intermetallic Ni₂Pd₂Au (space group Pmmm), (1+1) SL | GGA-PBEsol | mean distance from Pd to its 11 nearest neighbours: 2.654 Å